First-principles data

With rev-vdW-DF2, we obtain for Nb2Au (I4/mcm) an electronic DOS in a window of about ±0.2 eV centered on the Fermi energy of 0.985 states/eV per atom. Calculations on Zn2Sn2AsBiSb2 (C2) with DFT-r2SCAN yield an electronic DOS in a window of about ±0.2 eV centered on the Fermi energy of 0.015 states/eV per atom. With DFT-r2SCAN, we obtain for Ru3Al5 (P4mm) an electronic DOS in a window of about ±0.2 eV centered on the Fermi energy of 0.560 states/eV per atom. With DFT (LDA), we obtain for GaAlAsBi (R3m) an electronic DOS in a window of about ±0.2 eV centered on the Fermi energy of 0.066 states/eV per atom. With AM05, we obtain for Pt2Au (I4/mmm) an electronic DOS in a window of about ±0.2 eV centered on the Fermi energy of 1.250 states/eV per atom and a mean Fermi velocity ⟨v_F⟩ of 3.667 10⁵ m/s. With DFT-PBEsol, we obtain for MgZrIrCo (F-43m) (under biaxial strain of -1.5% in the (110) plane) an electronic DOS in a window of about ±0.2 eV centered on the Fermi energy of 0.337 states/eV per atom, a mean Fermi velocity ⟨v_F⟩ of 3.355 10⁵ m/s, an energy relative to the unstrained structure of 6.812 meV/atom and an average in-plane normal stress (+ tensile, − compressive) of -4.898 GPa. Calculations on Pd3AgCu2 (P-3m1) with r²SCAN-L yield an electronic DOS in a window of about ±0.2 eV centered on the Fermi energy of 0.468 states/eV per atom. With DFT-HSE06, we obtain for Li3Ga (Fm-3m) (-2.4% biaxial strain in the (110) plane) an electronic DOS in a window of about ±0.2 eV centered on the Fermi energy of 0.331 states/eV per atom, a mean Fermi velocity ⟨v_F⟩ of 9.612 10⁵ m/s, an energy relative to the unstrained structure of 3.615 meV/atom and an average in-plane normal stress (+ tensile, − compressive) of -1.800 GPa. Calculations on Ru2CuNi (P4mm) (in the Ru2PtNi lattice) with DFT-r2SCAN yield an electronic DOS in a window of about ±0.2 eV centered on the Fermi energy of 1.130 states/eV per atom, a mean Fermi velocity ⟨v_F⟩ of 3.399 10⁵ m/s, a direction-averaged Drude plasma frequency of 5.795 eV, a ħω_p,ab of 6.290 eV, a c-axis Drude plasma frequency of 4.648 eV and a mean ρ_0 × λ over crystal directions of 6.424 10⁻¹⁶ Ω m². Calculations on CsCuF5 (C2/m) (on the lattice of CsAgF5) with HISS (remark: doubtful) yield an electronic DOS in a window of about ±0.2 eV centered on the Fermi energy of 0.078 states/eV per atom. Calculations on W3Ir (Pm-3n) (on the lattice of Cr3Ir) with r²SCAN-L yield an electronic DOS in a window of about ±0.2 eV centered on the Fermi energy of 0.695 states/eV per atom. With AM05, we obtain for Sc4GaC2Sb (P-6m2) (remark: doubtful: the average over energy may be far from the value at the Fermi level itself, and can even change the other way) an electronic DOS in a window of about ±0.2 eV centered on the Fermi energy of 0.402 states/eV per atom. With DFT-PBEsol, we obtain for LiRuAs (P-62m) an electronic DOS in a window of about ±0.2 eV centered on the Fermi energy of 0.324 states/eV per atom, an arithmetic mean of the Voigt and Reuss shear moduli of 52.41 GPa, a Hill Young's modulus E_H of 138.1 GPa, an elastic stiffness coefficient c11 of 261.6 GPa, an elastic stiffness coefficient c12 of 116.1 GPa and an elastic stiffness coefficient c13 of 110.7 GPa. Calculations on Ti2WAl3 (Cmmm) with N12 yield an electronic DOS in a window of about ±0.2 eV centered on the Fermi energy of 0.675 states/eV per atom. Calculations on La2Ni3Ge (P-6m2) (+1% biaxial strain in the (0001) plane) with DFT (LDA) yield an electronic DOS in a window of about ±0.2 eV centered on the Fermi energy of 0.647 states/eV per atom, an energy relative to the unstrained structure of 2.105 meV/atom and an average in-plane normal stress (+ tensile, − compressive) of 1.812 GPa. Calculations on Hf2TiSe6 (R-3) (under biaxial strain of -3% in the (0001) plane) with r²SCAN+rVV10 yield an electronic DOS in a window of about ±0.2 eV centered on the Fermi energy of 0.092 states/eV per atom.